HfZrO4 [Pc], F on O's site next to interstitial H, polar orthorhombic phase, Hf and Zr in alternate (001) planes, charge 0, at a 3-fold site of O, C1 symmetry, local vibrational mode: the highest of 3; HSE06 at r2SCAN's lattice; vibrational wavenumber in the harmonic approximation using a cell with 96 sites and a single k point: 1542 cm-1
hydroxylated α-Al2O3(0001) (15.3 bridging OH/nm²), band of the bend of OH bonded to two Al (mixed with the Al-O stretch of OH bonded to two Al; the 4th highest in wavenumber of 4 such; one mode per cell) at the reacting site after the step O-H* + O-MoF5* → (O)2MoF4* + HF (earlier: MoF6 binds at O-H and loses F as HF), in-plane cell area of 1.4 nm²; r2SCAN+rVV10 (remark: such values missed their lab check in r2SCAN+rVV10; the product may have lower forms; less sure, as it couples to atoms that were held); harmonic vibrational frequency: 719 cm-1